## Fe2VO4 [Imma]
r²SCAN+U results
K0: 188 GPa